Calculated properties

| Crystal | Symmetry | Case | Method | Median heat-carrier MFP [nm] | κ-weighted median phonon relaxation time [ps] |
|---|---|---|---|---|---|
| Rb2LiLa(BO3)2 | P21/c | at 300 K | r²SCAN | 13 | 7.1 |